First-principles data

With r2SCAN, we obtain for Lu4Te5 (space group No. 87) (face: (0 0 1)) a weighted surface energy γ̄ (Wulff shape) of 0.41 J/m2, a Wulff area ratio A_{hkl}/A_total for the dominant form of 62 %, a flatness of the equilibrium crystal shape of 1.23, an elongation of the Wulff shape of 1, a sphericity (Wulff construction) of 0.80 and an energy of formation for a particle 5 nanometres in size of -1.333 eV per atom.
Calculations on Cs2HgSnTe4 (space group No. 121) with r2SCAN+rVV10 yield a weighted surface energy γ̄ (Wulff shape) of 0.31 J/m2, a Wulff area ratio A_{hkl}/A_total for the dominant form of 29 %, a flatness of the equilibrium crystal shape of 1, an elongation of the Wulff shape of 1.4, a sphericity (Wulff construction) of 0.96 and an energy of formation for a particle 5 nanometres in size of -0.636 eV per atom.
With r2SCAN, we obtain for Ti3AlSnB3 (space group No. 187) a weighted surface energy γ̄ (Wulff shape) of 1.31 J/m2, a Wulff area ratio A_{hkl}/A_total for the dominant form of 58 %, a flatness of the equilibrium crystal shape of 2.69, an elongation of the Wulff shape of 1, a sphericity (Wulff construction) of 0.77 and an energy of formation for a particle 5 nanometres in size of -0.571 eV per atom.
With r2SCAN+rVV10, we obtain for In3N2 (space group P3m1) a weighted surface energy γ̄ (Wulff shape) of 0.88 J/m2, a Wulff area ratio A_{hkl}/A_total for the dominant form of 51 %, a flatness of the equilibrium crystal shape of 2.01, an elongation of the Wulff shape of 1, a sphericity (Wulff construction) of 0.82 and an energy of formation for a particle 5 nanometres in size of 0.073 eV per atom.